Compound  Space group  Case  Theory  Result
Y₂CI₂  -  Hf at the Y position (Hf_{Y}) in a sheet, 1 in 14  DFT-HSE06  calculated widest gap in the density of states around EF 1.155 eV; calculated HOMO-LUMO gap 0.000 eV
LaRhGa  -  (101̄0) slab, about 12 Å thick (on the ordered crystal's own axes), with Zr for the outermost La  DFT-r2SCAN  DOS near EF (about ±0.2 eV) 0.597 states/eV per atom
Pt₄NiCu₄  -  (001) slab, about 7 Å thick (on the ordered crystal's own axes), with Li for the outermost Cu  DFT-PBEsol  work function φ 4.26 eV
Mg3Au4Sn  Im-3m  -  WC  DOS near EF (about ±0.4 eV) 0.291 states/eV per atom